Compound; Functional; Remark; Reaction energy (each species adsorbed separately) [eV]
*MoBr2 + *H → *MoBr + *HBr on Mo(111); r2SCAN+rVV10//rev-vdW-DF2; this method puts whole depositions too far uphill; 2.60